Calculated properties

## ZnPbHg6Se8 (Pm)
r²SCAN results
remark: doubtful: it includes the strain energy of another functional's geometry
heat of formation: -0.34 eV per atom

## CSi5 (P2/c)
WC results
remark: doubtful: it includes the strain energy of another functional's geometry
heat of formation: 0.14 eV per atom

## LiLa2AgO2S2 (P-4m2)
MACE-MPA-0 (machine-learned potential) results
heat of formation: -2.32 eV per atom

## PbHg4S5 (I-4m2)
PBEsol results
heat of formation: -0.18 eV per atom

## Mo2Sn3Se10 (C2/m)
LDA results
remark: doubtful: it includes the strain energy of another functional's geometry
heat of formation: -0.32 eV per atom

## Ta2Sn2S7Se (P3m1)
HSE06+D3(BJ) results
heat of formation: -0.85 eV per atom

## Hf4BC3 (Pm-3m)
r²SCAN results
heat of formation: -0.98 eV per atom

## Ba2TlNbO6 (R-3)
HSE06 results
heat of formation: -2.41 eV per atom